1. Y2Ga3ScN6 [C2]: DFT (r2SCAN) (remark: doubtful: the cell and its end members may not have kept one structure) excess enthalpy over a mechanical mixture of C2/m Y5ScN6 and C2/m Ga5ScN6 101.5 meV atom⁻¹